Calculated properties

RbVBr3 (P63/mmc) was studied in rSCAN, where its net moment equals 0.60 μB per atom.